DFT results

When the ligand transfer F* + BCl3 → Cl* + BFCl2, which hands Cl to the added Al atom (originally bonded to 5 F; already with 2 Cl in place of as many F) on α-AlF3(01-12) with a single AlF3 ad-unit (cell area 1.92 nm²) is calculated with rev-vdW-DF2//r2SCAN+rVV10 (remark: r2SCAN+rVV10 missed its lab check on barriers; a higher saddle may lie on the way; the barrier may be largely the molecule's release from another site), the ΔE‡ relative to the adsorbed state is 1.37 eV, the relative energy of the transition state, with the separated reactants as zero is 0.54 eV and the overall activation barrier including product desorption (maximum energy increase from any state to a subsequent one) is 1.37 eV.

We ran (RPA+rSE)@PBEsol//r2SCAN+rVV10 on the reaction HCl(g) → HCl(surface, split or whole) on initially clean AlN(10-10) with 3.2 adsorbed HCl molecules per nm² (cell area 0.93 nm²) (remark: not checked against measurements) and found that its coverage-averaged reaction energy, 0 → this coverage is -3.35 eV.

When the loss of one F atom from adsorbed IrF2 to the Ir(111) surface, leaving IrF* and F* is calculated with r2SCAN+rVV10//rev-vdW-DF2 (remark: the same calculation in rev-vdW-DF2 missed its lab check), the transition-state energy relative to the adsorbed reactant is 0.14 eV.

When the gas-phase dissociation Sn(OH)(acac) → Sn(acac) + OH (acac: acetylacetonato) is calculated with PBE0-D3(BJ)//ωB97X-D3(BJ) (remark: not checked against measurements), the ΔE_diss(0 K) is 3.93 eV.

We ran r2SCAN+rVV10 on H2O adsorbed on hydroxylated α-Al2O3(0001) with 15.3 × 10¹⁴ bridging OH per cm² (non-dissociative adsorption, θ = 0.73 nm⁻²) and found that its surface distortion energy is 0.06 eV, its adsorbate deformation energy is 0.04 eV, its interaction energy between the distorted adsorbate and distorted surface is -0.80 eV, its E_ads,nl (nonlocal dispersion part of the adsorption energy) is -0.10 eV, its ΔE_ZPE on adsorption is 0.09 eV and its highest adsorbate harmonic frequency is 3878 cm-1.

When butanethiol adsorbed on Si0.5Ge0.5(100)-(2×1) with the dangling bond of each dimer atom saturated by one H (supercell area of 1.22 nm²) is calculated with r2SCAN+rVV10 (remark: not checked against measurements; one random arrangement of the alloy), the molecular E_ads, negative for exothermic adsorption is -0.39 eV.

When N(CH3)2(ads) on Ti5Si3(0001), mixed Si–Ti termination (A = 1.44 nm²) is calculated with optB88-vdW//rev-vdW-DF2 (remark: not checked against measurements; its magnetic state may differ from rev-vdW-DF2's; the program warned about an electronic state), the E_f/adsorbate (mean) at 1.4 per nm², gas references CH4, NH3 and H2 is 0.21 eV, the E_f/adsorbate (mean) at 2.1 per nm², gas references CH4, NH3 and H2 is 0.28 eV, the E_f/adsorbate (mean) at 2.8 per nm², gas references CH4, NH3 and H2 is 0.41 eV, the E_f/adsorbate (mean) at 3.5 per nm², gas references CH4, NH3 and H2 is 0.51 eV and the E_f/adsorbate (mean) at 5.6 per nm², gas references CH4, NH3 and H2 is 1.09 eV.

When 4H-SiC (space group P6₃mc) in which Sb replaces 6.25% of the Si atoms (3.0×10²¹ cm⁻³) (ordered neutral k-site dopants, 4 C neighbors, undoped-host lattice (r2SCAN), site sym. 3m, w/o SOC) is calculated with DFT-r2SCAN (remark: not checked against measurements; another form is close in energy, and other methods may prefer it), the Fermi energy measured from the bottom of the conduction band for rigid filling of the undoped host bands with as many electrons is 0.545 eV and the Fermi-level density of states N(EF) for the same number of electrons in rigid host bands is 1.1e+22 per eV per cm³.

When a hydrogen interstitial adjacent to the oxygen self-interstitial in cubic indium oxide (lowest formation energy configuration for each q) is calculated with DFT-r2SCAN (remark: not checked against measurements), the relaxation volume for q = -1, EF at the VBM is 11.6 Å3, the V_rel (q = -1, EF = CBM) is 6.2 Å3, the dE_f/dε_∥ ((001) biaxial strain, tension positive, charge state -1, EF = E_VBM) is -122 meV/%, the rate of change of the formation energy with uniaxial-stress tensile strain along [110], q = -1, Fermi energy at the valence band edge, lowest value over orientations is -73 meV/% and the strain coefficient of the formation energy (tension positive) for uniaxial loading along [110] with free lateral relaxation, most positive over orientations, charge -1, Fermi level at EV is -10 meV/%.

We ran optB88-vdW//rev-vdW-DF2 on the loss of one H atom from adsorbed CH2CHCHO to the Ru(0001) surface, leaving CH2CHCO* and H* (remark: not checked against measurements) and found that its ΔEr (each adsorbed species calculated separately) is -0.25 eV.

We ran PBEsol + Boltzmann transport with a constant mean free path on chalcopyrite TlCuSe2 (r²SCAN geometry) (remark: the same calculation in r2SCAN missed its lab check; its Fermi surface is small, so slight doping could change this greatly; it has a gap, or nearly one, in some functional, so may be no metal) and found that its effective carrier density derived from the magnitude of the averaged Hall coefficient at 295 K is 0.0276 ×10²² cm⁻³ and its Hall-effect mobility at 295 K per nm of carrier mean free path is 5.66 cm²/(V s).

When a zirconium interstitial in diamond cubic silicon (0 charge state, spin-1, near-C_3v symmetry) is calculated with DD-PBE0 on HSE06 geometries (remark: the ground state is unsure; not fully relaxed), the total spin-up minus spin-down population of the Si atoms is 1.51 electrons and the total spin-up minus spin-down population of the Zr atoms is 0.49 electrons.

When an In atom (neighbours O at 2.05, 2.12, 2.15 and 2.24 Å; nearest metal Ga at 3.06 Å; 1.89 Å from the defect) with the most spin in its sphere at an O vacancy (charge +1; the missing O was bonded to 4 In; nearest metals In at 1.9 Å, In at 2.1 Å, In at 2.3 Å, In at 2.5 Å and Ga at 3.4 Å) in amorphous In-Ga oxide (In:Ga = 2:1) is calculated with HSE06 on r2SCAN geometries (remark: a learned potential made the glass; it may ionize in a larger cell; this form is never the stable one in HSE06), the s-projected atomic spin population (PAW sphere) is 0.054 electrons, the p spin population ρp inside the atom's PAW sphere is 0.026 electrons and the nd↑ − nd↓ in the atom's PAW sphere is 0.007 electrons.

We ran r2SCAN-D4//ωB97X-D3(BJ) on the gas-phase ion-pair formation e⁻ + ZrCp(OH)3 → ZrCp(OH)2⁺ + OH⁻ + e⁻ (remark: not checked against measurements) and found that its thermochemical threshold Eth(0 K) is 9.32 eV.

When the gas-phase dissociative ionization e⁻ + AlH2(tBu) → AlH(tBu) + H⁺ + 2 e⁻ is calculated with ωB97M-V//ωB97X-D3(BJ) (remark: not checked against measurements), the thermochemical threshold Eth(0 K) is 17.07 eV.

We ran DFT (LDA) on non-polar orthorhombic (Pbcn) HfO2 with Si on 6.25% of the cation sites, with the dopants filling adjacent cation planes in turn, normal to the polar phase's b axis (stress-free, Hf30Si2O64 cell) (remark: not checked against measurements) and found that its shortest edge length of the pseudo-cubic unit cell is 4.852 Å, its middle pseudocubic lattice parameter is 5.087 Å and its longest pseudocubic axis is 5.568 Å.

We ran r2SCAN+rVV10 on the reaction [C2H3O2]* + Mo(cht)(CO)3 → [C2H3O2]Mo(cht)(CO)2* + CO (Mo(cht)(CO)3 = tricarbonyl(cycloheptatriene)molybdenum) at a full inhibitor layer of acetic acid (bound by AcOH + NH2* → C2H3O2* + NH3; 4.3 per nm²), less one molecule per cell, on amorphous Si3N4 with 4.3 NH2 and 4.3 NH per nm² (1.16 nm² cell) (remark: not checked against measurements; its edge-sharing tetrahedra may be unusually reactive; one patch of a glass that a learned potential made; the slab has a lower form) and found that its reaction energy to the adsorbed products, relative to the separated reactants is 0.18 eV.

When the gas-phase reaction WF6 + Si(OCH3)(OSiH3)3 → W(CH3O)F5 + SiF(OSiH3)3 (second reactant: a molecular model of a methoxy group; surface modeled: silica) is calculated with transition-state theory with Eckart tunneling on ωB97M-V//ωB97X-D3(BJ) (remark: not checked against measurements; part of the path wasn't followed, so the barrier may be higher), the log10 of the high-pressure-limit rate constant (cm³ molecule⁻¹ s⁻¹) at 100 °C is -24.2, the log10 of the high-pressure-limit rate constant (cm³ molecule⁻¹ s⁻¹) at 200 °C is -22.6, the log10 of the high-pressure-limit rate constant (cm³ molecule⁻¹ s⁻¹) at 300 °C is -21.6 and the log10 of the high-pressure-limit rate constant (cm³ molecule⁻¹ s⁻¹) at 400 °C is -20.8.

When the aqueous cleavage of the Si-N bond of Si(OH)3-NH2 (a cluster model of silicon nitride) by NH2OH (by its O) (3 further explicit waters, etchant at 1 mol/L, associative path) is calculated with ωB97M-V/SMD//B3LYP-D4 (remark: this method missed its lab check; ωB97M-V's Si-N barriers are far below those from measured etch rates), the maximum Gibbs energy rise from the reactants or any minimum to a later transition state at 25 °C is 50.3 kJ/mol, the log₁₀(k_TST/s⁻¹) per bond (25 °C, [etchant] = 1 M) is 4.0 and the base-10 logarithm of the second-order rate constant per bond in L/(mol·s) from the Eyring equation at 25 °C and infinite dilution is 4.0.

When Si at the Ir(111)/TiN(111) coincidence interface with N-terminated TiN (solute coverage 1 atom per 1.02 nm², 16:13 coincidence cell, 13.9° rotation, TiN strained 0.8% and 0.8%) is calculated with RPBE (remark: the same calculation in r2SCAN missed its lab check; an idealized interface, with no sites tried inside the TiN), the effect of solute on work of separation, per solute atom, Rice-Wang (positive = cohesion-enhancing, negative = embrittling), TiN-side fracture surface carrying the solute is 0.42 eV.

When CH3CCHC(CH3)O adsorbed on the Al/Ni-terminated NiAl(110) surface is calculated with rev-vdW-DF2, the net atoms-in-molecules (AIM) charge of the adsorbate is -1.99 e, the adsorption-induced work function shift Δφ for a surface area of 0.94 nm² per adsorbate is -0.57 eV and the largest harmonic frequency of the adsorbed species is 3006 cm-1.

When the gas-phase reaction Zr(SH)4 → Zr(SH)3 + SH is calculated with CCSD(T)//PBE0-D3(BJ) (remark: not checked against measurements), the bond dissociation enthalpy (BDE) at 298 K is 369.4 kJ/mol.

We ran RPBE//rev-vdW-DF2 on HI* + O* → OH* + I* on the Ni-terminated δ-Ni2Si(100) surface (b < a < c) (remark: not checked against measurements) and found that its ΔEr (each adsorbed species calculated separately) is -1.49 eV.

When the isolated neutral Mn–Nb diatomic system (pair energy minus the sum of the isolated-atom energies, lowest state found) is calculated with scalar-relativistic MP2 (remark: not checked against measurements), the two-body interaction energy at 0.35 Å separation is 4590.2 eV, the two-body interaction energy at 0.4 Å separation is 3191.8 eV, the two-body interaction energy at 0.45 Å separation is 2290.3 eV, the two-body interaction energy at 0.5 Å separation is 1674.8 eV, the two-body interaction energy at 0.6 Å separation is 943.8 eV and the two-body interaction energy at 0.7 Å separation is 524.0 eV.